Simulation summary

Crystal & Space group & Case & Method & Result \\
\hline
Nb₅Se₄ & I4/m, tetragonal & - & PBEsol+DMFT & largest screened d-shell local moment in the paramagnetic phase 0.103 Bohr magnetons; largest instantaneous d-electron local moment 1.707 Bohr magnetons \\
ordered Mg₀.₅Zn₀.₅TiO₃ & R3, rhombohedral & - & DFT-r2SCAN & mixing energy relative to ZnTiO₃ and MgTiO₃ in the R3̄ structure -2.139 meV atom⁻¹ \\
YFe₂Ga₂C & P4/mmm, tetragonal & Zr substituting for Y, 1 out of 4 & DFT-PBEsol & energy of substitution 0.5 eV \\
Co₃Ni₂(101̄1) surface & R3̄m, rhombohedral & 4.2 Å slab & DFT (LDA) & vacuum work function 4.8 eV \\